{"compound": "ZnP2H2", "space_group": "C2", "method": "r²SCAN", "V/N [Å³ per atom]": 15.6}
{"compound": "Cd4Zn", "space_group": "P-3m1", "method": "r²SCAN+rVV10", "E_form [eV atom⁻¹]": 0.06}
{"compound": "(103) ThRu2P2 surface", "space_group": "I4/mmm", "method": "r²SCAN+rVV10", "γ_surf [J m⁻²]": 1.49}
{"compound": "CaAlGeH", "space_group": "P3m1", "method": "r²SCAN+rVV10", "V/N [Å³ per atom]": 17.5}